CH₃CC on Co(0001) by rev-vdW-DF2 -> shortest bond from adsorbate C to surface Co 1.83 Å, longest C-C bond length within the adsorbate 1.50 Å, C-H bond length within the adsorbate 1.10 Å